* monoclinic K2AuCuSe2 (space group C2/m, #12): DFT-r2SCAN computed energy gap 1.60 eV